Computed values

compound	system	theory	remark	result
α-cristobalite SiO2(101) surface with 4.9 F atoms per nm²	surface O atom (bonded to 2 Si; 2.5 Å below the surface's top heavy atom; one of 16 alike)	r2SCAN ΔSCF on r2SCAN+rVV10 geometries	its lab check passed, but had no case like this	vacuum-referenced O 1s core-level binding energy calibrated against one experimental peak 539.20 eV
pristine surface of amorphous InGaZnO4	surface O atom (bonded to Ga and In, and to O of the adsorbate; 2.3 Å below the adsorbate-free surface's top heavy atom) beside adsorbed atomic O, coverage 0.86 × 10¹⁴ cm⁻²	r2SCAN ΔSCF on r2SCAN+rVV10 geometries	its lab check passed, but had no case like this; one small patch, and a learned potential made the glass; a bond of the surface opens; less sure, as electrons probably drifted into a level that the hole pulls down	O 1s core-electron binding energy (CEBE) from the adsorbate-free substrate's vacuum level on a scale anchored to one measured line 538.02 eV; ΔBE(O 1s) vs. the substrate peak 1.99 eV; O 1s core-level shift from the substrate line (final-state part only) 0.15 eV
pristine surface of amorphous Al2O3	surface O atom (bonded to 2 Al; 1.2 Å below the surface's top heavy atom; one of 4 alike)	r2SCAN ΔSCF on r2SCAN+rVV10 geometries	one small patch, and a learned potential made the glass	vacuum-referenced O 1s core-level binding energy calibrated against one experimental peak 535.84 eV; ΔBE(O 1s) vs. the substrate peak -1.03 eV; O 1s core-level shift excluding final-state screening, relative to the same line of the substrate -1.14 eV; O 1s core-level shift from the substrate line (final-state part only) 0.11 eV
hydroxylated MgO(111), with 13.1 bridging OH per nm²	surface O atom (bonded to 2 H and 3 Mg; donating an H bond to Cl, donating an H bond to O; 0.2 Å above the adsorbate-free surface's top heavy atom) beside intact adsorbed TiCl4, coverage 1.09 per nm²	r2SCAN ΔSCF on r2SCAN+rVV10 geometries	its lab check passed, but had no case like this; a bond of the surface opens	O 1s core-electron binding energy (CEBE) from the adsorbate-free substrate's vacuum level on a scale anchored to one measured line 536.31 eV; ΔBE(O 1s) vs. the substrate peak 4.08 eV; O 1s core-level shift excluding final-state screening, relative to the same line of the substrate 3.30 eV; O 1s core-level shift from the substrate line (final-state part only) 0.78 eV
OH-terminated m-HfO2(-111) (terminal OH: 2.3 nm⁻², bridging OH: 2.3 nm⁻²)	surface O atom (bonded to Hf, and to Hf of the adsorbate; accepting an H bond from O; 0.1 Å above the adsorbate-free surface's top heavy atom) beside reacted Hf(NMe2)4 (split into C6H18HfN3 (on Hf and O) and C2H7N (with H from the slab, with no bond to the surface)), coverage 0.76 × 10¹⁴ cm⁻²	r2SCAN ΔSCF on r2SCAN+rVV10 geometries	its lab check passed, but had no case like this; other products may be lower	O 1s core-electron binding energy (CEBE) from the adsorbate-free substrate's vacuum level on a scale anchored to one measured line 534.99 eV; ΔBE(O 1s) vs. the substrate peak -0.21 eV; O 1s core-level shift excluding final-state screening, relative to the same line of the substrate -0.21 eV; O 1s core-level shift from the substrate line (final-state part only) 0.00 eV
(2×2)-O_fcc/Ir(111) at θ_O = 0.25	surface O atom (bonded to H and 2 Ir; 0.4 Å above the adsorbate-free surface's top heavy atom) beside the adsorbed product of the step Ru(EtCp)2 → C14H17Ru* + H* (Ru(EtCp)2 dissociates at a C-H bond of an ethyl's CH3), coverage 0.98 × 10¹⁴ cm⁻²	RPBE ΔSCF on r2SCAN+rVV10 geometries	its lab check passed, but had no case like this; the product may have lower forms	O 1s core-electron binding energy (CEBE) from EF on a scale anchored to one measured line 530.63 eV
hydroxylated monoclinic ZrO2(001), with 7.5 bridging OH per nm²	surface O atom (bonded to 2 Zr, and to Mo of the adsorbate; 0.2 Å below the adsorbate-free surface's top heavy atom) beside the adsorbed product of the step O-H* + MoO2Cl2 → O-MoO2Cl* + HCl, coverage 0.93 per nm²	HSE06 ΔSCF on r2SCAN+rVV10 geometries	its lab check passed, but had no case like this; the product may have lower forms	O 1s core-electron binding energy (CEBE) from the adsorbate-free substrate's vacuum level on a scale anchored to one measured line 535.74 eV; ΔBE(O 1s) vs. the substrate peak 0.69 eV
Mo(110)/amorphous Al2O3/Mo(110) stack	O atom (bonded to 3 Al at 1.76 to 1.82 Å; 4.9 Å into the amorphous Al2O3 from the electrode's outer plane) in a stack	r2SCAN ΔSCF	atoms' shifts narrowly missed their lab check; one small model of the interface; the stack has a lower, rebuilt form; the oxide's binding energies are probably too high	BE(O 1s) from the Fermi level after calibration against a single measured line 532.16 eV
(2×2)-O/Ru(0001) (0.25 ML, hcp hollow)	O atom (in CO; bonded to C) of reacted Cr(CO)6 (split into C5CrO5 (on Ru) and CO (on Ru)), coverage 0.99 × 10¹⁴ cm⁻²	RPBE ΔSCF on r2SCAN+rVV10 geometries	its lab check passed, but had no case like this; other products may be lower	O 1s core-electron binding energy (CEBE) from EF on a scale anchored to one measured line 531.70 eV
hydroxylated wurtzite ZnO(0001), with 5.6 bridging OH per nm²	O atom (in CH3O3S; bonded to S, and to Zn of the surface; accepting an H bond from O; one of 3 alike) of the adsorbed product of the step OH* + MeSO3H → O3SMe* + H2O, coverage 0.92 per nm²	PBEsol ΔSCF on r2SCAN+rVV10 geometries	its lab check passed, but had no case like this; the slab has an unscreened polarization field; the slab's own field lowers the top's lines by roughly 0.2 eV against the substrate's; the product may have lower forms	O 1s core-electron binding energy (CEBE) from the adsorbate-free substrate's vacuum level on a scale anchored to one measured line 536.15 eV; ΔBE(O 1s) vs. the substrate peak 2.63 eV
Si0.5Ge0.5(100)-(2×1) with the dangling bond of every dimer atom saturated by one H	O atom (in C4H12HfO4; bonded to C and Hf; O-C 1.40 Å, O-Hf 1.92 Å; one of 2 alike) of reacted Hf(OMe)4 (inserted into a surface Ge-Si bond), coverage 0.82 × 10¹⁴ cm⁻²	PBEsol ΔSCF on r2SCAN+rVV10 geometries	its lab check passed, but had no case like this; one random arrangement of the alloy; other products may be lower	O 1s core-electron binding energy (CEBE) from the adsorbate-free substrate's vacuum level on a scale anchored to one measured line 536.58 eV